- Mg2SiO4 [Fddd]: DD-r2SCANH DD-r²SCANH Eg(min. direct) − Eg(fundamental) 0.19 eV
- BaB2O3F2 [P31m]: DD-r2SCANH with spin-orbit coupling DD-r²SCANH Eg(min. direct) − Eg(fundamental) 0.08 eV
- KSbS2 [C2/c]: DD-r2SCANH with spin-orbit coupling DD-r²SCANH Eg(min. direct) − Eg(fundamental) 0.00 eV
- NbSe2Br2 [C2/m]: DD-r2SCANH with spin-orbit coupling DD-r²SCANH Eg(min. direct) − Eg(fundamental) 0.06 eV
- β-Li3N: DD-r2SCANH DD-r²SCANH Eg(min. direct) − Eg(fundamental) 1.06 eV
- B2O3 [P1]: DD-r2SCANH DD-r²SCANH Eg(min. direct) − Eg(fundamental) 0.02 eV
- CaPb2TeO6 [R-3]: DD-r2SCANH with spin-orbit coupling DD-r²SCANH Eg(min. direct) − Eg(fundamental) 0.00 eV
- CsBePO4 [F-43m]: DD-r2SCANH with spin-orbit coupling DD-r²SCANH Eg(min. direct) − Eg(fundamental) 0.00 eV
- AgF2 [I4/mcm]: DD-r2SCANH with spin-orbit coupling DD-r²SCANH Eg(min. direct) − Eg(fundamental) 0.00 eV
- La2Ti2SiO9 [C2/m]: DD-r2SCANH with spin-orbit coupling DD-r²SCANH Eg(min. direct) − Eg(fundamental) 0.02 eV
- Pb2La2O7 [Cmc2_1]: DD-r2SCANH with spin-orbit coupling DD-r²SCANH Eg(min. direct) − Eg(fundamental) 0.00 eV
- Cs3Ca2Cl7 [I4/mmm]: DD-r2SCANH with spin-orbit coupling DD-r²SCANH Eg(min. direct) − Eg(fundamental) 0.11 eV
- RbLiF2 [C2/c]: DD-r2SCANH with spin-orbit coupling DD-r²SCANH Eg(min. direct) − Eg(fundamental) 0.00 eV
- ullmannite-type BiIrSe: DD-r2SCANH with spin-orbit coupling DD-r²SCANH Eg(min. direct) − Eg(fundamental) 0.44 eV
- NaSi2BO6 [P1]: DD-r2SCANH DD-r²SCANH Eg(min. direct) − Eg(fundamental) 0.05 eV
- MgTi2O2(AsO4)2 [P2_1/c]: DD-r2SCANH with spin-orbit coupling DD-r²SCANH Eg(min. direct) − Eg(fundamental) 0.03 eV
- MgF2·5H2O [C2/c]: DD-r2SCANH DD-r²SCANH Eg(min. direct) − Eg(fundamental) 0.02 eV
- Y2Te4O11 [C2/c]: DD-r2SCANH with spin-orbit coupling DD-r²SCANH Eg(min. direct) − Eg(fundamental) 0.08 eV
- scheelite ThGeO4: DD-r2SCANH with spin-orbit coupling DD-r²SCANH Eg(min. direct) − Eg(fundamental) 0.00 eV
- LiGe2N3 [Cmc2_1]: DD-r2SCANH with spin-orbit coupling DD-r²SCANH Eg(min. direct) − Eg(fundamental) 0.00 eV
- Rb2ScInCl6 [Fm-3m]: DD-r2SCANH with spin-orbit coupling DD-r²SCANH Eg(min. direct) − Eg(fundamental) 0.00 eV
- Cs2O2 [Immm]: DD-r2SCANH with spin-orbit coupling DD-r²SCANH Eg(min. direct) − Eg(fundamental) 0.06 eV
- RbOCN [Pbcm]: DD-r2SCANH with spin-orbit coupling DD-r²SCANH Eg(min. direct) − Eg(fundamental) 0.00 eV
- Mg(HSO4)2·H2O [C2/c]: DD-r2SCANH DD-r²SCANH Eg(min. direct) − Eg(fundamental) 0.06 eV